transition-state theory on rev-vdW-DF2//r2SCAN+rVV10 (no better than guessing on published processes) predicts that the initial uptake of HfCl4 after the inhibitor 3-hexyne (100 Pa; a full layer wherever it stays) on Cu(111) (bare) versus the hydroxylated monoclinic ZrO2(-111) surface (4.5 bridging OH groups per nm²) (precursor pressure of 10 Pa) (remark: this method missed its lab check on sticking probabilities; first steps on ideal surfaces, not a film's selectivity; the limits are for a further step that takes 1 s or no time; this approach missed its lab check on selectivity; uptake on Cu(111) is rough; uptake on ZrO2 is rough) has a lower limit of log10 of the uptake rate on Cu(111) over that on ZrO2 (150 °C) of -8.8, a lower limit of log10 of the uptake rate on Cu(111) over that on ZrO2 (250 °C) of -13.7, a lower limit of log10 of the uptake rate on Cu(111) over that on ZrO2 (350 °C) of -11.1, a upper limit of log10 of the uptake rate on Cu(111) over that on ZrO2 (150 °C) of 0.0, a upper limit of log10 of the uptake rate on Cu(111) over that on ZrO2 (250 °C) of -2.5 and a upper limit of log10 of the uptake rate on Cu(111) over that on ZrO2 (350 °C) of -0.1.